Ga3BN4 (space group Cm)
functional: hybrid DFT (HSE06)
ε∞: 5.14
minimum optical phonon frequency at q = 0: -120 cm-1
wavenumber of the highest vibrational mode at the Brillouin zone center with TO–LO splitting: 976 cm-1

CoNiP6 (space group C2/m), (010) surface, spin-paired calculation
functional: DFT (r2SCAN)
E_surf: 1.04 J m⁻²

ZnAlSbSe (space group Pmn21), donors: 5, acceptors: 5, bias: 0.3
functional: HSE06 with spin-orbit coupling
calculated offset of the lowest direct gap above the band gap: 0.00 eV
conduction-band density of states mass md* on the n-type side: 0.17 mₑ

MgZr2H6 (space group P-3m1), spin-orbit: if heavy
functional: DFT (r2SCAN)
lowest principal resistivity ρ_min at 300 K (phonon scattering only): 12.78 micro-ohm cm
electrical resistivity anisotropy ratio (max/min): 8.32
phonon-limited resistivity at 77 K from the Ziman formula (r2SCAN, including any spin-orbit correction): 2.14 micro-ohm cm
relative increase in electron-phonon resistivity with temperature at 300 K in r²SCAN (spin-orbit correction included, if any): 0.423 % per K
electron transport relaxation time τtr at 300 K (Drude model, r2SCAN, incl. any SOC correction): 18.8 fs
bare plasma frequency from the r2SCAN functional, after any correction for spin-orbit effects: 3.79 eV

BaBe8As2P4 (space group I-4m2)
functional: r2SCAN+rVV10
K0: 85 GPa

Ir4Ga5P (space group Pna21), (120) surface
functional: DFT-PBEsol
E_surf: 1.61 J m⁻²

CdTa2O6 (space group R3)
functional: r2SCANh
calculated E_gap: 4.22 eV

TiPt7BeSi (space group I4mm)
functional: a learned potential, harmonic, on a structure that the potential relaxed and DFT didn't
lowest zone-center optical phonon frequency (MLIP, imaginary shown as negative): 62 cm-1
maximum phonon frequency at Γ from a machine-learned interatomic potential (no NAC): 478 cm-1
phonon ω_min over cell-doubling q (ML potential, < 0 if imaginary): 27 cm-1
most negative phonon frequency (MLIP, 0 if no imaginary modes): 0 cm-1
upper limit of the phonon spectrum predicted by an ML potential: 478 cm-1
mean phonon frequency ⟨ω⟩ (MLIP): 195 cm-1